formula & case & theory & remark & result \\
\hline
near-interfacial H_i defect in an a-ZrO$_{2}$/a-Al$_{2}$O$_{3}$ stack & site in a-Al$_{2}$O$_{3}$ at 0.3 Å from interface no. 2, bound to 1 O in the +1 state and to 2 Zr in the -1 state & HISS & one site in one model; its depth differs with its charge; the same calculation in HSE06 missed its lab check & transition level above valence band of amorphous ZrO2 (+1/-1) 4.17 eV \\
a-ZrO$_{2}$/a-SiO$_{2}$ interface with a nearby oxygen vacancy & at a depth of 1.4 Å in amorphous SiO$_{2}$ from interface 2, with 2 Si and 1 Zr nearest neighbors & TASK & one site in one model; the same calculation in HSE06 missed its lab check & transition level above valence band of amorphous ZrO2 (+2/0) 3.12 eV \\